DFT results

| Crystal | Symmetry | Case | experiment | Theory | Remark | Result |
|---|---|---|---|---|---|---|
| LaCuO3 | R-3c | +1% biaxial strain in the (0001) plane, other dimensions held | - | v2-sregTM | - | density of states within about 0.2 eV of the Fermi level 0.272 states/eV per atom |
| ZrPt2Ni | I4/mmm | - | - | PET-OMat-S (machine-learned potential) | without LO-TO splitting | highest zone-center phonon 193 cm-1 |
| Al₂Au₂Sr | P4/nmm, #129 | - | - | DFT (r2SCAN) | - | bulk modulus 82 GPa |
| Mo₇W₅ | P2/m, #10 | ε_biax = -2% in the (001) plane | - | DFT-PBEsol | - | volume 15.2 Å³/atom |
| AgCu | P2₁/m, #11 | - | AgCu (amorphous): density 9.75 g/cm³ (metallic glass) | DFT (r2SCAN) | - | lattice constant a 6.839 Å; lattice constant b 2.797 Å; lattice constant c 6.933 Å; density 9.845 g/cm³; mean distance to the nearest neighbour 2.582 Å; β of the conventional cell 119.3 ° |
| CGaHfMn | P6̄m2, #187 | nonmagnetic calculation | - | vdW-DF-cx+SOC | - | density of states within about 0.2 eV of the Fermi level 0.908 states/eV per atom |
| F₆Hg₂Mg | P3̄1m, #162 | - | - | vdW-DF-cx | - | computed smallest direct gap 2.117 eV |
| N₅TiZr₅ | C2/m, #12 | - | - | PET-OMAD-S (machine-learned potential) | - | bulk modulus 207 GPa |